Within B2GP-PLYP-D3(BJ)//ωB97X-D3(BJ), the gas-phase dissociative electron attachment e⁻ + InH(NH2)2 → InH(NH2)⁻ + NH2 (remark: not checked against measurements; a structure keeps a stray imaginary mode) is found to have a thermochemical threshold energy at 0 K of 1.64 eV.
dissociative electron ionisation of an isolated SeH(SiH3) molecule into SeH⁺, neutral SiH3 and 2 outgoing electrons was studied in B2GP-PLYP-D3(BJ)//ωB97X-D3(BJ) (remark: not checked against measurements), where its thermochemical threshold energy at 0 K equals 12.90 eV.
Within r2SCAN-D4//ωB97X-D3(BJ), the gas-phase dissociative ionization e⁻ + CoMe(CO)2 → Co(CO)2 + CH3⁺ + 2 e⁻ (remark: not checked against measurements; the double hybrid and the other functionals disagree) is found to have a thermochemical threshold energy at 0 K of 11.94 eV.
Within CCSD(T)//ωB97X-D3(BJ), the gas-phase dissociative ionization e⁻ + SiHFBr2 → SiHBr2⁺ + F + 2 e⁻ (remark: not checked against measurements) is found to have a thermochemical threshold energy at 0 K of 14.16 eV.